Computed values

[r²SCAN] diamond cubic Si in Fd-3m, As on Si's site next to interstitial Cl, charge 0, Cs symmetry, atom: the defect's Cl, with 1 Si as neighbours: ωE (stiffest axis, all other atoms clamped) = 419 cm⁻¹, Einstein wavenumber along the intermediate principal axis (all other atoms fixed) = 115 cm⁻¹, Einstein-oscillator wavenumber ν̃_E for one atom vibrating along its axis of smallest force constant in an otherwise rigid lattice = 61 cm⁻¹
[r²SCAN] alpha-quartz SiO2, N_{O}-P_{Si} associate, charge +1, C1 symmetry, atom: the defect's N, with 1 P and 1 Si as neighbours: ωE (stiffest axis, all other atoms clamped) = 998 cm⁻¹, Einstein wavenumber along the intermediate principal axis (all other atoms fixed) = 450 cm⁻¹, Einstein-oscillator wavenumber ν̃_E for one atom vibrating along its axis of smallest force constant in an otherwise rigid lattice = 360 cm⁻¹
[PBEsol at r2SCAN's lattice] 4H-SiC, F_{C}-N_{C} associate, 4H polytype, charge 0, C1 symmetry, atom: the defect's N, with 3 Si as neighbours: ωE (stiffest axis, all other atoms clamped) = 797 cm⁻¹
[r²SCAN] monoclinic HfO2 in P21/c, No. 14, C_{O}-Si_{Hf} associate, charge +4, at a 3-fold site of O, C1 symmetry, atom: the defect's C, with 2 O and 1 Si as neighbours: ωE (stiffest axis, all other atoms clamped) = 1253 cm⁻¹, Einstein wavenumber along the intermediate principal axis (all other atoms fixed) = 1147 cm⁻¹, Einstein-oscillator wavenumber ν̃_E for one atom vibrating along its axis of smallest force constant in an otherwise rigid lattice = 613 cm⁻¹
[RPBE at r2SCAN's lattice] beta-Si3N4 in P63/m, C on N's site, charge 0, C3h symmetry, atom: the defect's C, with 3 Si as neighbours: ωE (stiffest axis, all other atoms clamped) = 908 cm⁻¹